Computed values

Calculations on Zr3NbTi2Ge4 (No. 38) with r²SCAN yield an average distance d_avg from Nb to the 6 nearest atoms of 2.739 angstrom.
Calculations on ordered CrTi2Ta0.5Nb0.5N4 (No. 12) with r²SCAN yield an average distance d_avg from Nb to the 6 nearest atoms of 2.173 angstrom and an average distance d_avg from Ta to the 6 nearest atoms of 2.150 angstrom.
Calculations on Hf4TaNbSe6Te6 (P1) with r2SCAN+D3(BJ) yield an average distance d_avg from Nb to the 6 nearest atoms of 2.726 angstrom.
With r²SCAN, we obtain for MoNbAs3 (C2/m) an average distance d_avg from Nb to the 6 nearest atoms of 2.613 angstrom.
Calculations on Nb3VN5 (Cm) with r²SCAN yield an average distance d_avg from Nb to the 6 nearest atoms of 2.139 angstrom and an average distance d_avg from V to the 6 nearest atoms of 2.114 angstrom.
With r²SCAN, we obtain for strontium metaniobate (SrNb2O6) (No. 12) an average distance d_avg from Nb to the 6 nearest atoms of 2.027 angstrom.
Calculations on Hf4Ta2NbC7 (No. 12) with r²SCAN yield an average distance d_avg from Nb to the 6 nearest atoms of 2.259 angstrom and an average distance d_avg from Ta to the 6 nearest atoms of 2.252 angstrom.
With r²SCAN, we obtain for cadmium metaniobate (CdNb2O6) (No. 12) an average distance d_avg from Nb to the 6 nearest atoms of 2.025 angstrom.
Calculations on Sr4Nb3SbO14 (No. 8) with r²SCAN yield an average distance d_avg from Nb to the 6 nearest atoms of 2.010 angstrom and an average distance d_avg from Sb to the 6 nearest atoms of 1.997 angstrom.
With HSE06, we obtain for TaNb3Sn2O12 (P1) an average distance d_avg from Nb to the 6 nearest atoms of 2.006 angstrom.
Calculations on YScNb2O8 (No. 3) with r²SCAN yield an average distance d_avg from Nb to the 6 nearest atoms of 2.016 angstrom.
Calculations on TaNbSnO6 (Cm) with HSE06 yield an average distance d_avg from Nb to the 6 nearest atoms of 2.058 angstrom.